1. MoWTl₂O₈ in Immm, #71: LAK (remark: doubtful: it includes the strain energy of another functional's geometry) ΔH_f -1.6 eV per atom
2. B4 magnesium selenide, iridium dopant on a magnesium site (Ir_Mg), 1 of 36 replaced: vdW-DF total magnetic moment per cell 3 μB, largest local magnetic moment (spin contribution) 1.856 μB